[r2SCAN meta-GGA] Pt5ZnP (space group P4/mmm), (101) surface, ending in half a plane of Pt over Pt and Pt: outer atoms move out from slab middle (Pt) = -0.28 Å
[r2SCAN+U] (1 0 0)-oriented Ba2FeO3F surface (space group P4/nmm), outermost layer Ba2FeO3F, subsurface Ba2FeO3F: outer atoms move out from slab middle (Fe) = -0.11 Å, outer atoms move out from slab middle (Ba) = -0.08 Å, outer atoms move out from slab middle (F) = -0.47 Å
[r2SCAN meta-GGA] (1 0 1)-oriented tetragonal strontium magnesium molybdenum oxide surface, outermost layer a half-occupied layer of Mg, subsurface O: outer atoms move out from slab middle (Mg) = -0.45 Å
[r2SCAN meta-GGA] (1 1 0)-oriented trirutile copper(II) tantalate surface, outermost layer 3 O, subsurface Cu2Ta4O6: outer atoms move out from slab middle (O) = -0.04 Å
[r2SCAN meta-GGA] (1 1 0)-oriented ScRuGa surface (space group Imma), outermost layer a half-occupied layer of RuGa, subsurface Sc: outer atoms move out from slab middle (Ga) = 0.05 Å, outer atoms move out from slab middle (Ru) = -0.34 Å
[r2SCAN+rVV10] (0 1 0)-oriented AuSbTe surface (space group C2/c), outermost layer AuSb, subsurface Te: outer atoms move out from slab middle (Sb) = -0.15 Å, outer atoms move out from slab middle (Au) = -0.46 Å
[r2SCAN meta-GGA] (0 0 1)-oriented Pr5GeSi2 surface (space group I4/mcm), outermost layer a half-occupied layer of Ge, subsurface 2 Pr: outer atoms move out from slab middle (Ge) = -0.67 Å
[r2SCAN meta-GGA] (0 0 1)-oriented YbPd2Ge2 surface (space group I4/mmm), outermost layer a half-occupied layer of Yb, subsurface Ge: outer atoms move out from slab middle (Yb) = -0.45 Å
[r2SCAN meta-GGA] phosphoric anhydride (P2O5) (space group Fdd2), (0 1 0) surface, outermost layer a half-occupied layer of O, subsurface O and P: outer atoms move out from slab middle (O) = 0.11 Å
[r2SCAN meta-GGA] (0 1 0)-oriented Cu2CdSnSeS3 surface (space group Cm), outermost layer CuS, subsurface CdSnSeS: outer atoms move out from slab middle (Cu) = -0.61 Å, outer atoms move out from slab middle (S) = 0.28 Å
[r2SCAN meta-GGA] delafossite CuInO2 (space group R-3m), (01-15) surface, ending in half a plane of InO2 over Cu: outer atoms move out from slab middle (In) = -0.22 Å
[r2SCAN meta-GGA] (10-11)-oriented Hf4NbC5 surface (space group R-3m), outermost layer a half-occupied layer of C, subsurface Hf, C, Hf, C and Nb: outer atoms move out from slab middle (C) = -0.15 Å
[r2SCAN meta-GGA] (0001)-oriented ZrTi2C2 surface (space group R-3m), outermost layer Ti, subsurface C: outer atoms move out from slab middle (Ti) = -0.05 Å
[r2SCAN meta-GGA] SrGd2O4 (space group Pnma), (100) surface, ending in half a plane of Sr over O, O and Gd: outer atoms move out from slab middle (Sr) = -0.24 Å
[r2SCAN meta-GGA] (1 1 2)-oriented Ca2Zn3Ga4Ge surface (space group P-4m2), outermost layer ZnGa, subsurface Ca2ZnGa2Ge: outer atoms move out from slab middle (Ga) = -0.10 Å, outer atoms move out from slab middle (Zn) = -0.21 Å
[r2SCAN+U] (1 0 0)-oriented SrV3O7 surface (space group Pnma), outermost layer Sr, subsurface 2 O, O and 2 V: outer atoms move out from slab middle (Sr) = -0.66 Å
[r2SCAN+U] (1 0 0)-oriented Ba3Fe2Ge4O14 surface (space group C2), outermost layer a half-occupied layer of BaFe2, subsurface 2 O: outer atoms move out from slab middle (Ba) = -0.17 Å
[r2SCAN meta-GGA] HfTiP (space group P-62m), (10-10) surface, ending in Hf over P: outer atoms move out from slab middle (Hf) = -0.14 Å
[r2SCAN meta-GGA] Sr4ZnIn3 (space group P4/mmm), (100) surface, ending in half a plane of Sr over ZnIn3: outer atoms move out from slab middle (Sr) = -0.23 Å
[r2SCAN meta-GGA] lanthanum monosilicate (La2SiO5) (space group C2/c), (2 0 -1) surface, outermost layer a half-occupied layer of O, subsurface O: outer atoms move out from slab middle (O) = -0.48 Å
[r2SCAN meta-GGA] (1 0 0)-oriented Ca2PdPtSn4 surface (space group Amm2), outermost layer a half-occupied layer of CaPd, subsurface Sn: outer atoms move out from slab middle (Ca) = -0.31 Å, outer atoms move out from slab middle (Pd) = -0.65 Å
[r2SCAN meta-GGA] (10-11)-oriented Ta4Zn3 surface (space group P6/mmm), outermost layer a half-occupied layer of Zn, subsurface Ta: outer atoms move out from slab middle (Zn) = -0.14 Å
[r2SCAN+U] (1 0 0)-oriented K2V3O8 surface (space group P4bm), outermost layer K, subsurface O and VO: outer atoms move out from slab middle (K) = -1.37 Å
[r2SCAN meta-GGA] Sr3In2Ge (space group Cmcm), (021) surface, ending in Sr over SrGe and In: outer atoms move out from slab middle (Sr) = -0.21 Å